{"compound": "La4MgAgPb2", "space_group": "P4/mmm", "system": "3 + 3 superlattice", "method": "r2SCAN", "volume [Å³ per atom]": 30.9}
{"compound": "CaSb2O4", "space_group": "C2/m", "method": "PBEsol", "mean distance from Sb to its 3 nearest neighbours [Å]": 2.082}
{"compound": "LaRh2Si2N", "space_group": "I4/mmm", "method": "r2SCAN", "lattice constant a [Å]": 4.030, "lattice constant c [Å]": 11.72, "density [g/cm³]": 7.237, "mean distance to the nearest neighbour [Å]": 2.121, "mean distance from N to its 2 nearest neighbours [Å]": 1.727}
{"compound": "Ir2Co2SiGe", "space_group": "P4/nmm", "system": "superlattice with 2/2 periodicity", "method": "PET-OMat-S (machine-learned potential)", "shear modulus (Hill average) [GPa]": 57.91, "Young's modulus (Hill average) [GPa]": 159.8, "elastic constant C11 [GPa]": 307.9, "elastic constant C12 [GPa]": 172.4, "elastic constant C13 [GPa]": 167.8, "elastic constant C33 [GPa]": 378.0}